crystal & functional & shortest F-Rh distance (adsorbate F, surface Rh) [Å] & longest Rh-F bond length in the adsorbate [Å] \\
\hline
RhF$_{6}$ adsorbate on Rh(111) & rev-vdW-DF2 & 2.06 & 2.02 \\